Task: estimate the DFT (r2SCAN) result for single H atom adsorbed on the fcc Cu(110) surface in each periodic cell (slab cell with in-plane area A = 108 Å^2).
Answer: d_Cu-H (mean, added atom–substrate bonds) 1.63 Å